DFT results

Ga2SiS (space group #122) | PBEsol | wavenumber of the lowest-lying optical phonon at the Brillouin zone centre (negative if imaginary) 78.79 cm^-1
Zr3Mn3Ge2Si (space group #189) | MACE-MPA-0 (machine-learned potential) | wavenumber of the lowest-lying optical phonon at the Brillouin zone centre (negative if imaginary) 108.5 cm^-1
In2PSb (space group P-3m1) | PET-OMat-S (machine-learned potential) | wavenumber of the lowest-lying optical phonon at the Brillouin zone centre (negative if imaginary) 24.99 cm^-1
Ag2Al7 (space group #162) | EAM (force field) | wavenumber of the lowest-lying optical phonon at the Brillouin zone centre (negative if imaginary) 81.57 cm^-1